Q: What does r²SCAN give for GeAs2Te2 in P21/m?
A: The density is 5.68 g/cm³, the cohesive energy is 2.80 eV/atom and the states at Fermi level is 0.114 per eV per atom.

Q: What does r²SCAN+D4 give for nitrogen oxide trifluoride in No. 164?
A: The density is 2.02 g/cm³ and the energy above competing phases is -121 meV/atom.

Q: What does r²SCAN+rVV10 give for half-Heusler yttrium palladium bismuthide?
A: The density is 9.11 g/cm³, the energy above competing phases is -137 meV/atom and the cohesive energy is 4.83 eV/atom.

In the lab, BiPO4 (P21/m) shows a density of 6.323 g/cm³.
Q: What does GGA-PBEsol give for bismuth(III) phosphate in No. 5?
A: The density is 6.38 g/cm³.